We ran LAK ΔSCF on r2SCAN geometries on an O atom (neighbours Ga at 1.78 Å (which has 4 O), In at 1.97 Å (4 O); 2.92 Å from the defect) at an O vacancy (charge 0; the missing O was bonded to 2 In and 1 Ga; nearest metals In at 1.8 Å, Ga at 1.8 Å, In at 2.5 Å, Ga at 3.6 Å and Ga at 3.6 Å) in indium gallium oxide (amorphous, 1 In per 2 Ga) (remark: not checked against measurements; a learned potential made the glass) and found that its ΔE_B(O 1s) with respect to the pristine-film O average is -0.52 eV.